First-principles data

DFT (r2SCAN) run on NiPd5 (space group C2/m) finished: ⟨dNN⟩ (Ni site, 12-fold coordination) = 2.727 Å
DFT (PBEsol) run on Pt5Ni7 (space group Cm) finished: ⟨dNN⟩ (Ni site, 12-fold coordination) = 2.580 Å